Calculated properties

At the optPBE-vdW level, ScInTe2 (space group P-3m1) (3 + 3 superlattice) shows a computed bandgap of 0.0 eV.
At the r²SCAN level, MgAgHf₂Zr₂Pd₂ (space group P4mm) (1 + 1 superlattice) shows a computed bandgap of 0.0 eV.